First-principles data

With r2SCAN+rVV10, we obtain for a silica (100) (I-42d)/monoclinic LiTa$_3$O$_8$ (110) stack an interfacial work of separation of 1.85 J/m2 and an interface dipole (ID) of -0.51 eV.